{"formula": "SnVO(PO4)", "sg": "P-1", "xc": "r2SCAN+U", "average on-site plus induced spin moment μ_s per V [μ_B]": 2}
{"formula": "Ag2P3O9", "sg": "P6_3/mcm", "xc": "r²SCAN", "average on-site plus induced spin moment μ_s per Ag [μ_B]": 0.50}
{"formula": "La2ZnMnO6", "sg": "P21/c", "xc": "r2SCAN+U", "average on-site plus induced spin moment μ_s per Mn [μ_B]": 3}
{"formula": "Y2Mo2O7", "sg": "I4_1/a", "xc": "r2SCAN+U", "average on-site plus induced spin moment μ_s per Mo [μ_B]": 2}
{"formula": "Y2Sc3", "sg": "I4/mmm", "xc": "r²SCAN", "average on-site plus induced spin moment μ_s per Y [μ_B]": 0.60}
{"formula": "L10 NiCu", "xc": "r²SCAN", "average on-site plus induced spin moment μ_s per Ni [μ_B]": 0.37}
{"formula": "BaVSeS2", "sg": "Amm2", "xc": "r²SCAN", "average on-site plus induced spin moment μ_s per V [μ_B]": 1.02}
{"formula": "RaCr(AsO4)2", "sg": "C2/m", "xc": "r2SCAN+U", "average on-site plus induced spin moment μ_s per Cr [μ_B]": 2}
{"formula": "pyroxene CaNiGe2O6", "xc": "r2SCAN+U", "average on-site plus induced spin moment μ_s per Ni [μ_B]": 2}
{"formula": "FeSnSbO6", "sg": "P42nm", "xc": "r2SCAN+U", "average on-site plus induced spin moment μ_s per Fe [μ_B]": 5}
{"formula": "FrGdHgSe3", "sg": "Cmcm", "xc": "r2SCAN+rVV10", "average on-site plus induced spin moment μ_s per Gd [μ_B]": 7}
{"formula": "Ti2Ta2Zn", "sg": "Fmmm", "xc": "r²SCAN", "average on-site plus induced spin moment μ_s per Ti [μ_B]": 0.78}
{"formula": "V2Ru3In", "sg": "P4/mmm", "xc": "r²SCAN", "average on-site plus induced spin moment μ_s per V [μ_B]": 0.37}
{"formula": "Gd2GeBr2", "sg": "P-3m1", "xc": "r2SCAN+rVV10", "average on-site plus induced spin moment μ_s per Gd [μ_B]": 7}
{"formula": "rutile MoO2", "sg": "P42/mnm", "xc": "r²SCAN", "average on-site plus induced spin moment μ_s per Mo [μ_B]": 1.99}
{"formula": "In4CrCl6", "sg": "P4/mnc", "xc": "r2SCAN+U+rVV10", "average on-site plus induced spin moment μ_s per Cr [μ_B]": 4}
{"formula": "Sr2CoTiO6", "sg": "Fm-3m", "xc": "r2SCAN+U", "average on-site plus induced spin moment μ_s per Co [μ_B]": 1}
{"formula": "Li6CoV(CO3)2(PO4)2", "sg": "Pm", "xc": "r2SCAN+U", "average on-site plus induced spin moment μ_s per Co [μ_B]": 3, "average on-site plus induced spin moment μ_s per V [μ_B]": 3}
{"formula": "CsLiCoSe2", "sg": "I-4m2", "xc": "r²SCAN", "average on-site plus induced spin moment μ_s per Co [μ_B]": 2.8}
{"formula": "Sr2Fe2Si2C", "sg": "C2/m", "xc": "r²SCAN", "remark": "With all its spins parallel, the crystal lies 31 meV per spin above this order in r2SCAN, which is far less than in the model. So its spins don't follow the model, and none of these values can be relied on", "average on-site plus induced spin moment μ_s per Fe [μ_B]": 1.14}
{"formula": "MgFeB14", "sg": "Imma", "xc": "r²SCAN", "remark": "With all its spins parallel, the crystal lies 141 meV per spin above this order in r2SCAN, which is far more than in the model. So its spins don't follow the model, and none of these values can be relied on", "average on-site plus induced spin moment μ_s per Fe [μ_B]": 3.49}
{"formula": "La2ScMg3", "sg": "P4/mmm", "xc": "r²SCAN", "average on-site plus induced spin moment μ_s per La [μ_B]": 0.24, "average on-site plus induced spin moment μ_s per Sc [μ_B]": 0.23}
{"formula": "WCrP2", "sg": "Imm2", "xc": "r²SCAN", "average on-site plus induced spin moment μ_s per Cr [μ_B]": 1.9}
{"formula": "CaCuAs2O7", "sg": "P2_1/c", "xc": "r2SCAN+U", "average on-site plus induced spin moment μ_s per Cu [μ_B]": 1}
{"formula": "CsMnPaSe4", "sg": "P2_1/m", "xc": "r2SCAN+rVV10", "average on-site plus induced spin moment μ_s per Mn [μ_B]": 5}
{"formula": "Ag2SnF8", "sg": "C2/m", "xc": "r²SCAN", "average on-site plus induced spin moment μ_s per Ag [μ_B]": 1}
{"formula": "Na2Tl3RuO6", "sg": "C2/m", "xc": "r²SCAN", "average on-site plus induced spin moment μ_s per Ru [μ_B]": 1.29}
{"formula": "KCrP2Se5S2", "sg": "C2", "xc": "r2SCAN+rVV10", "average on-site plus induced spin moment μ_s per Cr [μ_B]": 3}
{"formula": "La3CoTe", "sg": "P6_3/m", "xc": "r²SCAN", "average on-site plus induced spin moment μ_s per Co [μ_B]": 2.77}
{"formula": "Na3Ag3MnCl8", "sg": "R-3m", "xc": "r2SCAN+U", "average on-site plus induced spin moment μ_s per Mn [μ_B]": 5}
{"formula": "SrCoF4", "sg": "P2_1", "xc": "r2SCAN+U", "average on-site plus induced spin moment μ_s per Co [μ_B]": 3}
{"formula": "Li3MnRhO6", "sg": "C2", "xc": "r2SCAN+U", "average on-site plus induced spin moment μ_s per Mn [μ_B]": 3, "average on-site plus induced spin moment μ_s per Rh [μ_B]": 2}